Simulation summary

DFT (LDA) predicts that PtPd (space group Pm-3m) (on the lattice of CoPd) has a density of states within about 0.2 eV of the Fermi level of 0.849 states/eV per atom and a mean Fermi velocity of 6.566 10⁵ m/s.

DFT (PBEsol) predicts that TlGaSeTe (space group No. 99) (under 2 GPa) (remark: doubtful) has a lattice constant a of 3.412 Å, a lattice constant c of 8.239 Å, a density of 8.319 g/cm³, a mean distance to the nearest neighbour of 3.011 Å, a shortest distance from Se to its first shell of neighbours of 2.701 Å and a longest distance from Se to its first shell of neighbours of 2.701 Å.

DFT (r2SCAN) gives wurtzite ZnSe (space group No. 186) a calculated smallest direct gap of 1.918 eV. In the lab, it shows a band gap of 2.8 eV (wurtzite, 0 K, direct).

DFT (PBEsol) predicts that Al4PAs3 (space group No. 25) (remark: without LO-TO splitting) has a highest zone-center phonon of 413 cm-1.

DFT (PBE) gives TlAu7O4 (space group C2/m) a volume of 19.7 Å³/atom.

MACE-MPA-0 (machine-learned potential) predicts that La2FeAlO6 (space group No. 123) has a lowest optical phonon at the zone centre (negative if imaginary) of 47.77 cm⁻¹.

DFT (PBEsol) gives NiAs2 (space group No. 15) (+1% strain applied along the [001] axis) (remark: doubtful: the k-points may have missed a band edge, or a crossing of bands) a calculated band gap of 0.21 eV. In the lab, unstrained NiAs2 (β, rammelsbergite, marcasite type, Pnnm) shows a band gap of 0.05 eV (ceramic, thermal gap, approximate, from data at 400-500 K, resistivity vs temperature).

DFT (LDA) gives zinc-blende GaN (space group No. 216) (biaxial ε_∥ = -0.75%, (001) plane) (remark: doubtful: it includes the strain energy of another functional's geometry) an energy relative to the unstrained cell of -4.680 meV/atom.